Calculated properties

## Mg₂Ta₂O₇/4H-SiC insulator-semiconductor interface
dielectric-dependent PBE0 results
remark: a learned potential made the glass
computed insulator gap: 6.29 eV

## Pd(111)/NaTaO₃(001)
r2SCAN+rVV10 with HSE06 band edges results
electron barrier: 0.838 eV

## ZrO₂(001) [P4₂/nmc]/Cu₂ZnGeS₄(001) [I4̄2m] interface
r2SCAN+rVV10 with HSE06 band edges results
valence offset (film less substrate): -3.36 eV
conduction offset (film less substrate): 0.676 eV

## Nd₂S₃(101) [Pnma]/KSmS₂(101̄4) [R3̄m] interface
r2SCAN+rVV10 with HSE06 band edges results
remark: 4f levels left out
valence offset (film less substrate): 0.0518 eV
conduction offset (film less substrate): -1.61 eV

## Sr₂PdO₃(001) [Immm]/Th₂N₂Te(101) [I4/mmm] interface, fit 2
r2SCAN+rVV10 with HSE06 band edges results
valence offset (film less substrate): -1.48 eV
conduction offset (film less substrate): -1.50 eV

## Os(0001) [P6₃/mmc]/Ca₄Bi₂O(001) [I4/mmm] stack
r2SCAN+rVV10 results
remark: this method failed a lab check: work of separation
work of separation: 1.74 J/m²

## MoS₂(0001) [P6₃/mmc]/Al₄C₃(0001) [R3̄m] interface
r2SCAN+rVV10 with HSE06 band edges results
valence offset (film less substrate): -0.255 eV
conduction offset (film less substrate): -0.952 eV

## Cs₂PtC₂(101̄0) [P3̄m1]/InP(110) [F4̄3m] interface
r2SCAN+rVV10 with HSE06 band edges results
valence offset (film less substrate): 1.61 eV
conduction offset (film less substrate): 1.74 eV

## PdCoO₂(0001) [R3̄m]/TaIr₃(111) [Pm3̄m] stack
r2SCAN+rVV10 results
work of separation: 5.77 J/m²
shortest distance across: 2.73 Å
contact potential: -0.733 eV

## ThTe(110) [Pm3̄m]/BaAu₂P₄(001) [Fddd] stack
r2SCAN+rVV10 results
shortest distance across: 2.77 Å

## I4/mmm In(110) on Pm-3m HoHg(100), fit 3
r2SCAN+rVV10 results
work of separation: 2.34 J/m²
shortest distance across: 3.12 Å
contact potential: 0.601 eV

## Nb₄Sn₃ (#220)
DFT (r2SCAN) results
formation energy: -0.03 eV per atom